Simulation summary

gas-phase reaction SeMe(SMe) → SeMe + SMe / PBE0-D3(BJ) / Se-S bond distance to the departing ligand in the reactant complex 2.173 Å / total bond order to the leaving ligand (Wiberg-Mayer analysis) 1.02 / relaxed force constant of the dissociating bond 239 N/m / q_Bader(leaving ligand) in the reactant -0.12 e / electronic bond dissociation energy without fragment relaxation 259 kJ mol⁻¹